DFT results

orthorhombic Sc5GaN6 (Amm2) was studied in DFT-r2SCAN, where its volume per atom equals 13.1 Å³ per atom.
trigonal Li2Cs2TeSe3 (P3m1) (pressurized to 0.5 GPa) was studied in WC, where its volume per atom equals 33.4 Å³ per atom.